r²SCAN+rVV10 gives the (0 1 0) face of Bi7GdGe7MnTe20 (Cm, #8) an E_surf of 0.48 J m⁻².

HSEsol gives Cd27Be6Ga2S35 (P1) a ΔEf of -0.79 eV per atom.

G0W0@r²SCAN gives CdMg11O24Zn12 (Pm, #6) a calculated QP gap at the G0W0 level of 4.39 eV.

DFT-PBEsol gives Al2Ir4Si2Sr (P4/mmm, #123) a modulus of elasticity in shear of 114 GPa and an E of 280 GPa.

DFT (r2SCAN) predicts that yttrium oxycarbonate (Y2O2(CO3)) (Cmcm, #63) has a mass per unit volume of 4.62 g/cm^3, an energy above the lowest-energy combination of other phases of 32 meV atom⁻¹ and an atomisation energy per atom of 6.82 eV per atom.

DFT (r2SCAN) predicts that magnesium selenide (MgSe) (P4_2/mnm, #136) has a magnetization M of 0.00 μ_B/atom.

DFT (r2SCAN) gives CdHg2S4Zn (Cm, #8) a modulus of elasticity in shear of 19 GPa and an E of 51 GPa.

G0W0@r²SCAN gives AlC4NSi4 (Pmn2_1, #31) a calculated smallest direct gap from G0W0 with spin-orbit coupling of 2.71 eV and a calculated G₀W₀+SOC gap difference Eg(direct) − Eg(fundamental) of 0.04 eV.

DFT (r2SCAN) gives Ba2La3S4Zn (I4/mmm, #139) (remark: the magnetic order is undecided) a site magnetic moment (max.) of 0.19 μ_B, a Js of 0.04 T, a magnitude of the spin polarization at the Fermi level of 37 % and a FM stabilisation energy against the most favourable competing order of 2 meV per magnetic atom.

DFT (r2SCAN) gives Bi7Gd17O36 (P3m1, #156) (remark: the magnetic order is undecided) a magnetization M of 0.12 μ_B/atom.

DFT (r2SCAN) predicts that CaGeLu2Rh2Si2 (Cmcm, #63) has a magnetization M of 0.00 μ_B/atom.

DFT (r2SCAN) predicts that Ba4La3Ge13 (Cmcm) has a mass per unit volume of 5.94 g/cm^3, an atomisation energy per atom of 4.18 eV per atom and a N(EF) of 0.321 per eV per atom.

DFT (r2SCAN) predicts that the (1 0 0) face of GaO12Ti3Tl9 (P1, #1) has an E_surf of 0.17 J m⁻².

r²SCAN+rVV10 predicts that CeI2Te2 (C2/m, #12) has a modulus of elasticity in shear of 7 GPa and an E of 16 GPa.

r²SCAN+rVV10 gives the (11-23) face of Ge2Os5Ti3 (R-3m, #166) (remark: may be polar) an E_surf of 3.26 J m⁻².

the study of adsorption in HSE06+D4 (starting from r²SCAN's structures) predicts that the (0 0 1) face of Ba3Cu8KS8 (Pm, #6) has an energy change on hydrogen adsorption using the HSE06 hybrid functional with Grimme's D4 dispersion of 0.62 eV, a HSE06-D4 adsorption energy of CH3 of 1.40 eV and a ΔΔE_ads(H − CH3) with the D4-corrected HSE06 hybrid functional of -0.78 eV.